Computed values

[scalar-relativistic r2SCAN] two-atom system of uncharged Li and Zn in free space, pair potential normalized to the Coulomb repulsion of the bare nuclei, lowest electronic state obtained (remark: not checked against measurements): screening function Φ(R = 1.3 Å) = 0.00687, screening function Φ(R = 1.4 Å) = 0.00542, screening function Φ(R = 1.5 Å) = 0.00426, screening function Φ(R = 1.6 Å) = 0.00333, screening function Φ(R = 1.8 Å) = 0.00203, screening function Φ(R = 2 Å) = 0.000994
[scalar-relativistic r2SCAN] two-atom system of uncharged H and Pb in free space, pair potential normalized to the Coulomb repulsion of the bare nuclei, lowest electronic state obtained (remark: not checked against measurements; lacks spin-orbit coupling, which matters here): screening function Φ(R = 0.45 Å) = 0.0760, screening function Φ(R = 0.5 Å) = 0.0622, screening function Φ(R = 0.6 Å) = 0.0424, screening function Φ(R = 0.7 Å) = 0.0295, screening function Φ(R = 0.8 Å) = 0.0207, screening function Φ(R = 0.9 Å) = 0.0144
[scalar-relativistic r2SCAN] an isolated pair of neutral F and Mg atoms, lowest electronic state found, the interaction energy over the bare nuclei's repulsion (remark: not checked against measurements): screening function Φ(R = 0.4 Å) = 0.139, screening function Φ(R = 0.45 Å) = 0.112, screening function Φ(R = 0.5 Å) = 0.0918, screening function Φ(R = 0.6 Å) = 0.0641, screening function Φ(R = 0.7 Å) = 0.0480, screening function Φ(R = 0.8 Å) = 0.0375
[scalar-relativistic r2SCAN] two-atom system of uncharged Be and Mo in free space, pair potential normalized to the Coulomb repulsion of the bare nuclei, lowest electronic state obtained (remark: not checked against measurements): screening function Φ(R = 0.1 Å) = 0.472, screening function Φ(R = 0.125 Å) = 0.406, screening function Φ(R = 0.15 Å) = 0.352, screening function Φ(R = 0.2 Å) = 0.274, screening function Φ(R = 0.25 Å) = 0.223, screening function Φ(R = 0.3 Å) = 0.182